Computed values

Sr2YPt4Sn3 (space group P-4m2) / r²SCAN / minimum Pt–Sn interatomic distance 2.63 Å / minimum Y–Pt interatomic distance 2.81 Å / minimum Sr–Pt interatomic distance 3.45 Å
FeInIrO6 (space group P-31c) / r²SCAN+U / minimum Ir–O interatomic distance 1.93 Å / minimum Fe–O interatomic distance 2.05 Å / minimum In–O interatomic distance 2.14 Å
FePd5Au6 (space group Immm) / r²SCAN / minimum Fe–Pd interatomic distance 2.73 Å / minimum Pd–Au interatomic distance 2.77 Å
Ba8Rh2Pt (space group C2/m) / r²SCAN+rVV10 / minimum Ba–Rh interatomic distance 2.68 Å / minimum Ba–Pt interatomic distance 3.02 Å
NiCo2Se4 (space group Fd-3m) / r²SCAN / minimum Ni–Se interatomic distance 2.28 Å / minimum Co–Se interatomic distance 2.37 Å
Sr4Pt2Ag (space group Cm) / r²SCAN / minimum Pt–Ag interatomic distance 2.90 Å / shortest Pt–Pt distance 2.95 Å / minimum Sr–Pt interatomic distance 3.03 Å / minimum Sr–Ag interatomic distance 3.20 Å
Hf3Ni2Pd2P4 (space group Pm) / r²SCAN / minimum Ni–P interatomic distance 2.27 Å / minimum Pd–P interatomic distance 2.40 Å / minimum Hf–P interatomic distance 2.50 Å
V3Zn2C (space group P4132) / r²SCAN / minimum V–C interatomic distance 2.05 Å / shortest Zn–Zn distance 2.43 Å
Rb2KNpF8 (space group I-4m2) / r²SCAN+U / minimum Np–F interatomic distance 2.19 Å / minimum K–F interatomic distance 2.75 Å / minimum Rb–F interatomic distance 2.78 Å
SrGe2O5 (space group P-1) / r²SCAN / minimum Ge–O interatomic distance 1.75 Å / minimum Sr–O interatomic distance 2.45 Å
ErAgUS4 (space group Imma) / r²SCAN+rVV10 / minimum Ag–S interatomic distance 2.56 Å / minimum U–S interatomic distance 2.69 Å / minimum Er–S interatomic distance 2.70 Å
Pt4Cu7Au (space group P-3m1) / r²SCAN / shortest Cu–Cu distance 2.49 Å / minimum Pt–Cu interatomic distance 2.64 Å / shortest Au–Au distance 2.72 Å
AuIn5 (space group C2/m) / r²SCAN / minimum Au–In interatomic distance 2.88 Å / shortest In–In distance 2.97 Å
LaNiPtGa2 (space group P4/nmm) / r²SCAN / minimum Ni–Ga interatomic distance 2.41 Å / minimum Pt–Ga interatomic distance 2.56 Å / minimum La–Ni interatomic distance 3.17 Å
Ba8ZnN2 (space group C2/m) / r²SCAN+rVV10 / minimum Ba–N interatomic distance 2.45 Å / minimum Ba–Zn interatomic distance 3.34 Å
Ag2AuGa8 (space group C2/m) / r²SCAN / shortest Ga–Ga distance 2.58 Å / minimum Au–Ga interatomic distance 2.61 Å / minimum Ag–Ga interatomic distance 2.75 Å
IrAsS (space group Pmn21) / r²SCAN / minimum As–S interatomic distance 2.34 Å / minimum Ir–S interatomic distance 2.39 Å
Ni2AuAl2 (space group P4/mbm) / r²SCAN / minimum Ni–Al interatomic distance 2.43 Å / minimum Ni–Au interatomic distance 2.70 Å
Mg2IrGa3 (space group P63/mmc) / r²SCAN / shortest Ga–Ga distance 2.57 Å / minimum Ir–Ga interatomic distance 2.60 Å / minimum Mg–Ga interatomic distance 2.98 Å
LaMnInS3 (space group P21/m) / r²SCAN+rVV10 / minimum Mn–S interatomic distance 2.36 Å / minimum In–S interatomic distance 2.89 Å / minimum La–S interatomic distance 2.90 Å
Zr2Pd9Te (space group P4/mmm) / r²SCAN / minimum Zr–Pd interatomic distance 2.77 Å / shortest Pd–Pd distance 2.80 Å / minimum Pd–Te interatomic distance 2.83 Å
SrNiAs2 (space group Cmcm) / r²SCAN / minimum Ni–As interatomic distance 2.37 Å / minimum Sr–As interatomic distance 3.23 Å
CuAu3Ge (space group P21/m) / r²SCAN / minimum Au–Ge interatomic distance 2.67 Å / minimum Cu–Au interatomic distance 2.68 Å
HgIn4Te3 (space group Pmn21) / r²SCAN+rVV10 / minimum Hg–In interatomic distance 2.69 Å / minimum In–Te interatomic distance 2.92 Å
AgFeZr2F11 (space group C2/m) / r²SCAN+U / minimum Zr–F interatomic distance 1.95 Å / minimum Fe–F interatomic distance 2.02 Å / minimum Ag–F interatomic distance 2.31 Å
C13H8Cu2N2O5 (space group C2/c) / r²SCAN+rVV10 / minimum H–C interatomic distance 1.08 Å / minimum C–O interatomic distance 1.17 Å / minimum N–C interatomic distance 1.34 Å / shortest C–C distance 1.39 Å / minimum Cu–C interatomic distance 1.87 Å
α-BiBr / r²SCAN+rVV10 / minimum Bi–Br interatomic distance 2.91 Å / shortest Bi–Bi distance 3.00 Å
Ti3FeCo2 (space group P-3m1) / r²SCAN / minimum Ti–Co interatomic distance 2.56 Å / minimum Ti–Fe interatomic distance 2.56 Å
Li2CaSn (space group Fm-3m) / r²SCAN / minimum Li–Ca interatomic distance 3.00 Å / minimum Li–Sn interatomic distance 3.00 Å
Sc3Cr2Mn7 (space group C2) / r²SCAN / minimum Cr–Mn interatomic distance 2.49 Å / shortest Mn–Mn distance 2.52 Å / minimum Sc–Cr interatomic distance 2.93 Å / minimum Sc–Mn interatomic distance 2.93 Å
ZnSn2O2(PO4)2 (space group Fdd2) / r²SCAN / minimum P–O interatomic distance 1.53 Å / minimum Zn–O interatomic distance 1.91 Å / minimum Sn–O interatomic distance 1.95 Å
CsKNaBi (space group P-3m1) / r²SCAN+rVV10 / minimum Na–Bi interatomic distance 3.33 Å / minimum K–Bi interatomic distance 3.70 Å / minimum Cs–K interatomic distance 3.88 Å